Computed values

Task: estimate the PBEsol result for Nb_5 cluster adsorbed on bare tetragonal W2N(001) adopting the β-Mo2N structure (minimum-energy piled-up or vertical arrangement) (remark: the surface is metastable, as it has a lower form).
Answer: shortest Nb-Nb distance within the cluster 2.51 Å, shortest distance to a surface N atom 2.04 Å, net Bader charge on the cluster 1.66 e, net Hirshfeld spin moment on the cluster 0.0 μB and adhesion energy against the free cluster frozen in this shape (positive if bound) 18.93 eV

Task: estimate the r2SCAN+rVV10 result for a 6-atom Nb cluster on Ru(0001), with a full layer of H in fcc hollows (lowest flat-lying form).
Answer: shortest Nb-Nb distance within the cluster 2.65 Å, shortest distance to a surface H atom 1.95 Å, net Bader charge on the cluster 4.03 e, net Hirshfeld spin moment on the cluster 0.7 μB and adhesion energy against the free cluster frozen in this shape (positive if bound) 17.67 eV

Q: What does r2SCAN+rVV10 give for Nb_2 on clean β-Si3N4(0001) (minimum-energy piled-up or vertical arrangement) (remark: an atom lies within the surface; the surface is metastable, as it has a lower form)?
A: The shortest Nb-Nb distance within the cluster is 2.27 Å, the shortest distance to a surface N atom is 2.16 Å, the net Bader charge on the cluster is 2.50 e, the net Hirshfeld spin moment on the cluster is 0.5 μB and the adhesion energy against the free cluster frozen in this shape (positive if bound) is 10.01 eV.